Simulation summary

In_i point defect near the interface of a-HfO2 on a-In3GaZn2O8, 5.3 Å into the amorphous HfO2 from interface 1, bonded to 6 O at charge +3, bonded to 1 Hf + 4 O at charge +1 | HISS (remark: one site in one model; one charge is only metastable; includes a wider rearrangement of the stack; the defect moves or rebonds away from this site; not converged with the cell's size; its depth differs with its charge; the same calculation in HSE06 missed its lab check) | +3/+2 CTL referenced to the VBM of amorphous In3GaZn2O8: 3.23 eV
nitrogen substituting for oxygen near the interface of amorphous Al2O3 on amorphous In3GaZn2O8, interface 1, depth 5.3 Å into a-Al2O3, 4 aluminum neighbors | HISS (remark: one site in one model; the same calculation in HSE06 missed its lab check) | +1/0 CTL referenced to the VBM of amorphous In3GaZn2O8: 1.90 eV | 0/-1 CTL referenced to the VBM of amorphous In3GaZn2O8: 2.60 eV